| compound | symmetry | case | method | remark | result | expt. |
|---|---|---|---|---|---|---|
| corundum-type V2O3 | #167 | - | DFT-r2SCAN | - | enthalpy of formation -2.68 eV/atom | formation enthalpy = -1213 kJ/mol (298 K) |
| MgCd2ZnS4 | R3m | (11-20) surface, 4.0 Å film | HISS | - | ionization energy 7.07 eV | - |
| Y4ZnAl | - | (101) film, about 10 Å thick | MS-PBEl | - | near-Fermi-level density of states (DOS, window half-width ≈ 0.2 eV) 1.211 states/eV per atom | - |
| La2AlSi | Amm2 | (010) surface, 4.5 Å film | r²SCAN+SOC | doubtful | near-Fermi-level density of states (DOS, window half-width ≈ 0.2 eV) 1.118 states/eV per atom | - |
| cobaltite (CoAsS) | - | (010) surface, 11.0 Å film | r²SCAN+rVV10 | - | conduction band minimum below the vacuum level 4.82 eV | - |
| Hf3TiS8 | R-3m | - | HSE06+D3 | - | volume 22.4 Å3/atom | - |
| Ga8P3As2Sb3 | #156 | neutral gallium vacancy (next to 4 P), 48-atom cell, from the pure elements | DFT-r2SCAN | - | E_f 4.17 eV | - |
| In2Al | C2/c | (001) surface, 6.7 Å film | DFT-HSE06 | - | electron work function 4.07 eV | - |
| CaCo2B2N | #139 | - | PET-OMat-S (machine-learned potential) | without LO-TO splitting | top zone-centre optical mode 1145 cm⁻¹ | - |
| intermetallic CaCuBi | #129 | (100) surface, 11.3 Å film | DFT-PBEsol | - | specific surface energy 0.71 J m⁻² | - |
| CaNiAsN | #129 | strontium substitutional on calcium, 1 in 8 | DFT-r2SCAN | - | near-Fermi-level density of states (DOS, window half-width ≈ 0.4 eV) 0.371 states/eV per atom | - |
| iridium silicide (Ir2Si) | #62 | (010) surface, 8.0 Å film | TM | - | near-Fermi-level density of states (DOS, window half-width ≈ 0.2 eV) 0.798 states/eV per atom | - |